Compound & Symmetry & Case & Theory & Average nearest-neighbor distance ⟨d$_{NN}$⟩ [Å] & Film thickness (nucleus to nucleus) [Å] & Minimum interatomic distance [Å] \\
\hline
Fe5CoNi4 & P4/mmm & (110) surface, 7.0 Å film & r²SCAN & 2.448 & 5.793 & 2.413 \\
HgAsP & R3m & (11-20) surface, 5.2 Å film & PBEsol & 2.571 & 3.154 & 2.228 \\
MgCuSb & No. 186 & (10$\bar{1}$0) face, 15.0 Å thin film & r²SCAN & 2.624 & 14.09 & 2.495 \\
RhPt$_2$Cu$_8$ & No. 12 & (001) face, 11.1 Å thin film & r²SCAN & 2.513 & 10.23 & 2.452 \\